{"formula": "tetragonal CuRbSe", "sg": "I4/mmm, tetragonal", "xc": "DFT-LDA", "effective mass of electrons [m0]": 0.44}
{"formula": "orthorhombic Zr3MgN", "sg": "Pmmm, orthorhombic", "xc": "r2SCAN meta-GGA", "EPC constant λ": 0.344, "electron mean free path λ (300 K) [nm]": 5.522}
{"formula": "rhombohedral Sn2Au", "sg": "R-3m, rhombohedral", "case": "shear strain of +2.25% between the [11-20] and [0001] directions", "xc": "LDA+SOC", "mean density of states in a window of roughly ±0.2 eV centred on EF [states/eV per atom]": 0.501, "average Fermi velocity [10⁵ m/s]": 8.981}
{"formula": "L12-ordered Pt3Cr", "case": "under biaxial strain of -0.75% in the (001) plane", "xc": "DFT-LDA", "theoretical band gap [eV]": 0.00}